Simulation summary

| compound | system | functional | remark | mean bond length of peroxide O bound to 3 cations (at the polarization's negative face) [Å] | mean Bader charge of peroxide O bound to 3 cations (at the polarization's negative face) [e] |
|---|---|---|---|---|---|
| polar o-phase (Pca21) Hf0.5Zr0.5O2 (111) film with 5 layers of metal ions and vacuum on both sides | P ∥ c, alternating Hf/Zr planes, 4 O_ads (peroxo) per face per 45 Å² | r2SCAN+rVV10 | not checked against measurements | 2.24 | -0.75 |